When Ca3Au2In9 (No. 71) is calculated with DFT-r2SCAN, the D(EF) with spin-orbit interaction is 0.28 per eV per atom.
We ran DFT-r2SCAN on Hf3CoGe3 (No. 12) and found that its average QTAIM charge of Hf is 1.47 e, its average QTAIM charge of Co is -0.88 e and its average QTAIM charge of Ge is -1.18 e.
We ran DFT-r2SCAN on TaCo2B2 (No. 139) and found that its G is 202 GPa, its Young modulus is 500 GPa, its Poisson ratio (ν) is 0.24, its density is 11.2 g/cm^3, its bulk modulus of elasticity is 316 GPa and its universal anisotropy index A^U is 0.19.
When SrSc2Pt2 (I4/mmm) is calculated with DFT-r2SCAN, the unscreened free-electron (Drude) plasma energy is 3.06 eV, the energy of the lowest-lying plasmon is 10.94 eV, the quasi-static Q_LSPR (−ε1/ε2) at 633 nm is 0.21, the solar absorptance of an opaque sample is 49 %, the daylight transmittance of a 10 nm film is 40 % and the width of the photon-energy range with hyperbolic dispersion is 0.00 eV.